First-principles data

Cd2Hg2SeS2Te (Pm), +1% uniaxial strain along [010] by r²SCAN (remark: without LO-TO splitting) → highest-frequency Γ mode without LO–TO splitting 257 cm-1
TiPd7 (Fm-3m), -1.5% biaxial strain in the (001) plane by r²SCAN (remark: without LO-TO splitting) → highest-frequency Γ mode without LO–TO splitting 240 cm-1
Hf2WN3 (I4/mmm) by SevenNet-l3i5 (machine-learned potential) (remark: without LO-TO splitting) → highest-frequency Γ mode without LO–TO splitting 578 cm-1
RbKNaSb (P63mc) by PET-OMAD-S (machine-learned potential) (remark: without LO-TO splitting) → highest-frequency Γ mode without LO–TO splitting 148 cm-1